The band of the Si-O stretch of OH bonded to Si (mixed with the motion of the slab's own bonds; the higher in wavenumber of 2 such; one mode per cell) at the reacting site after the step O-HfCl3* + H2O2 → O-HfCl2(OOH)* + HCl (earlier: HfCl4 binds at O-H and loses Cl as HCl) on (101) surface of α-cristobalite SiO2 with 4.9 Q³ silanols/nm² (cell covering 1.6 square nanometres) was studied in rev-vdW-DF2 (remark: not checked against measurements; the product may have lower forms), where its infrared intensity I⊥ (per cell, field perpendicular to the surface plane) equals 3.2 km/mol.